| Compound | Space group | Case | Method | Remark | Result |
|---|---|---|---|---|---|
| low-density amorphous InGaZnO4 (4.75 g/cm³) | - | O atom (of a hydroxyl; neighbours In at 2.24 Å (which has 6 O), In at 2.25 Å (6 O), In at 2.26 Å (5 O); H at 0.976 Å; 0.98 Å from the defect) at interstitial H (charge -1; as a hydroxyl; nearest metals In at 2.7 Å, In at 2.8 Å, In at 2.8 Å, Ga at 2.8 Å and Ga at 2.9 Å) | LAK ΔSCF on r²SCAN geometries | a learned potential made the glass; it may ionize in a larger cell; metals trap two of the electrons, and in HSE06 such forms are almost never as stable as charge +1; includes a lasting rearrangement of the glass; without the cell's charged background, about 0.2 eV higher per unit of positive charge | core-level O 1s binding-energy shift (relative to its element's mean in the defect-free film) 1.89 eV |
| amorphous mixed oxide of indium, gallium and zinc in the atomic proportions 1:2:1 | - | random atom, defects: none | r²SCAN ΔSCF | not checked against measurements; a learned potential made the glass | core-level O 1s binding-energy shift (relative to its element's mean in the defect-free film, mean over the 3 sites where it's bonded to 1 In, 2 Ga and 1 Zn) 0.55 eV; core-level O 1s binding-energy shift (relative to its element's mean in the defect-free film, mean over the 3 sites where it's bonded to 1 In, 1 Ga and 1 Zn) -0.18 eV; core-level Zn 2p binding-energy shift (relative to its element's mean in the defect-free film, mean over 8 sites) -0.06 eV; core-level Zn 2p binding-energy shift (relative to its element's mean in the defect-free film, lowest of 8 sites) -0.42 eV; core-level Zn 2p binding-energy shift (relative to its element's mean in the defect-free film, highest of 8 sites) 0.21 eV; scatter (1σ) of the core-level Zn 2p binding-energy shift (over 8 sites) 0.21 eV |
| a-SiO2 with CH3 bonded to surface Si at 4.1 groups/nm² | - | O atom (in C3H6O2; bonded to C, and to Si of the surface) of reacted EtCOOH (turned into C4H9O2 (with CH3 from the slab, on Si)), 0.69 nm⁻² coverage | PBEsol ΔSCF on r²SCAN+rVV10 geometries | not checked against measurements; one small patch, and a learned potential made the glass; other products may be lower | core-level O 1s binding-energy shift (relative to O bonded to C in gaseous EtCOOH) -1.07 eV |
| amorphous Al2O3 with a surface OH density of 7.2 nm⁻² | - | O atom (bonded to H and C; accepting an H bond from O, donating an H bond to O) of intact adsorbed tBuCOOH, 0.90 nm⁻² coverage | PBEsol ΔSCF on r²SCAN+rVV10 geometries | not checked against measurements; one small patch, and a learned potential made the glass; the surface is metastable, as it has a lower form | core-level O 1s binding-energy shift (relative to O bonded to H and C in gaseous tBuCOOH) -0.77 eV |
| amorphous In-Ga-Zn oxide (In:Ga:Zn = 2:2:1) | - | O atom (neighbours Ga at 1.83 Å (which has 4 O), In at 2.03 Å (5 O), In at 2.26 Å (5 O); 2.41 Å from the defect) at interstitial H (charge -1; as H on metal; nearest metals Ga at 1.8 Å, In at 1.9 Å, Ga at 2.8 Å, In at 3.1 Å and In at 3.3 Å) | LAK ΔSCF on r²SCAN geometries | not checked against measurements; a learned potential made the glass; usually not the lowest form at this charge; without the cell's charged background, about 0.2 eV higher per unit of positive charge | core-level O 1s binding-energy shift (relative to its element's mean in the defect-free film) -0.91 eV |
| monoclinic HfO2 | P21/c | Zr on Hf's site next to a vacancy of O, charge +2, on the O site with 3 Hf at 2.04 to 2.14 Å, atom: O with 2 Hf at 2.03 to 2.15 Å and 1 Zr at 2.12 Å, 2.1 Å from the defect | PBEsol ΔSCF on r²SCAN geometries | such values missed their lab check | core-level O 1s binding-energy shift (relative to the same site in the perfect crystal) 0.63 eV; core-level O 1s binding-energy shift (relative to the mean over O's sites in the perfect crystal) 0.39 eV |